Computed values

gaseous Sn(NCO)4 by PBE0-D3(BJ) -> distance from the central Sn to the ligand N atom 1.982 Å, partial charge on the central Sn from IAO population analysis 1.77 e, Bader charge of the central Sn atom 2.42 e
gaseous Sn(NMe2)2(OiPr)2 by PBE0-D3(BJ) -> distance from the central Sn to the ligand N atom 1.999 Å, distance from the central Sn to the ligand O atom 1.966 Å, partial charge on the central Sn from IAO population analysis 1.61 e, Bader charge of the central Sn atom 2.30 e
gaseous Sn(NMe2) by PBE0-D3(BJ) -> distance from the central Sn to the ligand N atom 2.028 Å, partial charge on the central Sn from IAO population analysis 0.26 e, Bader charge of the central Sn atom 0.50 e
gaseous Sn(NMe2)(OiPr)3 by PBE0-D3(BJ) -> distance from the central Sn to the ligand N atom 2.000 Å, r_min(Sn–O), centre to ligand 1.950 Å, longest Sn–O distance from central atom to ligand 1.962 Å, partial charge on the central Sn from IAO population analysis 1.70 e, Bader charge of the central Sn atom 2.38 e